First-principles data

NbCo₂ in P6₃/mmc by PBEsol+DMFT → largest screened d-shell local moment in the paramagnetic phase 0.318 μB, largest instantaneous d-electron local moment 1.754 μB, quasiparticle mass enhancement factor m*/mb 1.415